Within r2SCAN meta-GGA, the (010) face of monoclinic LaPd$_2$Sn$_2$ intermetallic (space group C2/m) (13.6-Å-thick slab) is found to have a N(E) within ~0.2 eV of E$_F$ of 0.530 states/eV per atom.

Within MVS, the (101) face of tetragonal SrRhGa intermetallic (space group P4/nmm) (7.5-Å-thick slab) is found to have a N(E) within ~0.2 eV of E$_F$ of 0.628 states/eV per atom.

Within SevenNet-0 (machine-learned potential), the (100) face of tetragonal SrTiN$_2$ (strontium titanium nitride) (space group P4/nmm) (13.5-Å-thick slab) is found to have a γ$_{surf}$ of 0.95 J m⁻².

The (10-10) face of trigonal Fe$_5$Si (iron silicide) (space group P-3m1) (6.8-Å-thick slab) was studied in r²SCAN+SOC, where its net magnetic moment μ equals 2.13 μB per atom.

Within MACE-MPA-0 (machine-learned potential), a neutral ruthenium interstitial (Ru$_{i}$) in monoclinic Ru$_5$Al$_6$ intermetallic (space group C2/m) (33-atom simulation cell, Al-rich chemical potentials) is found to have a formation energy of -0.03 eV.

Within HSE06 hybrid DFT, tetragonal double perovskite Cs$_2$AgAuCl$_6$ (100) (14.4-Å-thick slab) is found to have an IP of 6.98 eV.

Within r2SCAN meta-GGA, an arsenic-on-palladium substitution (AsPd) in tetragonal TiPd$_2$ intermetallic (space group I4/mmm) (1 out of 18) is found to have a lattice parameter along the a axis of 3.278 angstrom, a c-axis lattice parameter of 8.512 angstrom, a mean distance between the dopant and its 14 nearest neighbours of 2.913 angstrom and a volumetric strain based on volume per atom of 0.100 %.

Within r2SCAN meta-GGA, tetragonal NaAgTa$_2$N$_4$ (sodium silver tantalum nitride) (space group I-4) (remark: doubtful: it includes the strain energy of another functional's geometry) is found to have an E$_{mix}$ (ref. NaTaN$_2$ and AgTaN$_2$, both I-42d) of 1.256 meV atom⁻¹.

The (11-20) face of hexagonal ZrPtGe (zirconium platinum germanide) (space group P6$_3$mc) (4.3-Å-thick slab) was studied in r2SCAN meta-GGA, where its N(E) within ~0.2 eV of E$_F$ equals 0.416 states/eV per atom.

Within PBEsol+DMFT, orthorhombic Mg$_{11}$MnB$_4$N$_{12}$ (space group Amm2) (distant pair) is found to have a largest lasting magnetic moment of any d shell in the paramagnetic regime of 4.684 μB and a max. d-shell μ$_{inst}$ of 4.719 μB.

Within DFT (PBEsol), a (010) film of Fe$_2$CoPt$_3$ intermetallic (approximately 11 Å in thickness, {110}-oriented with respect to the parent tetragonal axes) is found to have a lattice parameter along the a axis of 3.787 angstrom, a b of 7.416 angstrom, a mean nearest-neighbour (NN) spacing of 2.585 angstrom and a vertical height h between the lowest and highest atoms of 9.402 angstrom.

The (100) face of monoclinic WTaAs$_3$ (tungsten tantalum arsenide) (space group C2/m) (11.0-Å-thick slab) was studied in HSE06 hybrid DFT (remark: doubtful: it includes the strain energy of another functional's geometry), where its γ$_{surf}$ equals 0.73 J m⁻².

Nb5Se2 (space group I4/mmm) was studied in rVV10 (remark: without LO-TO splitting), where its highest-frequency Γ mode without LO–TO splitting equals 225 cm⁻¹.

The (100) face of tetragonal Cu$_8$In intermetallic (space group I4/mmm) (15.5-Å-thick slab) was studied in r2SCAN meta-GGA, where its γ$_{surf}$ equals 1.60 J m⁻².

trigonal Rb$_2$KAt$_3$ (11-20) (space group P-3m1) (10.4-Å-thick slab) was studied in HISS, where its IP equals 6.00 eV.

cubic CoNi$_5$S$_8$ (cobalt nickel sulfide) (space group F-43m) was studied in HSE06 hybrid DFT, where its N(E) within ~0.4 eV of E$_F$ equals 0.288 states/eV per atom.

Within HSE06 hybrid DFT, La2Fe2CSi2 (space group C2/m) is found to have a cell volume per atom of 17.4 Å³ per atom.

Within SevenNet-0 (machine-learned potential), Mo4Cr3WMn4Al4 (space group P-43m) is found to have a polycrystalline shear wave velocity of 2.594 km/s and a Θ$_D$ (elastic) of 364.3 K.

Within DFT (PBEsol), NiAs-type CoSb (11-20) (3.8-Å-thick slab) is found to have a γ$_{surf}$ of 1.19 J m⁻².

Within HISS, a gold-on-platinum substitution (AuPt) in tetragonal SrPt$_2$GaAl intermetallic (space group I-4m2) (1 out of 10) is found to have a N(E) within ~0.4 eV of E$_F$ of 0.369 states/eV per atom.

hexagonal SrMgGa$_4$ intermetallic (space group P-6m2) was studied in PET-OMat-S (machine-learned potential), where its Hill shear modulus equals 13.85 GPa, its Young's modulus E in the Hill approximation equals 36.80 GPa, its single-crystal elastic constant C11 equals 75.80 GPa, its single-crystal elastic constant C12 equals 32.34 GPa, its single-crystal elastic constant C13 equals 36.31 GPa and its single-crystal elastic constant C33 equals 30.63 GPa.

Within r2SCAN meta-GGA, a gold-on-silver substitution (AuAg) in orthorhombic AgInPtO$_4$ (silver indium platinum oxide) (space group Imma) (1 out of 4) is found to have a lattice parameter along the a axis of 6.275 angstrom, a b of 6.550 angstrom, a c-axis lattice parameter of 9.214 angstrom, a mean distance between the dopant and its 4 nearest neighbours of 2.400 angstrom and a volumetric strain based on volume per atom of 0.249 %.

Within r2SCAN meta-GGA, the (001) face of tetragonal Hf$_2$Sn intermetallic (space group I4/mmm) (4.8-Å-thick slab) is found to have a γ$_{surf}$ of 2.56 J m⁻².

The (11-20) face of trigonal Ti$_2$Ni$_3$Si$_4$ (titanium nickel silicide) (space group P-3m1) (7.6-Å-thick slab) was studied in HSE06 hybrid DFT, where its vacuum work function equals 4.45 eV.